Cl-passivated Si(111) (one Cl per top Si atom) in which 5.2 Cl/nm² have been swapped for F, removal of one surface atom as SiF2(g), 1.15 nm² cell
functional: r2SCAN+rVV10
remark: not checked against measurements; an upper bound
minimum removal energy over the sites sampled, any ligands coming from the surface: 5.27 eV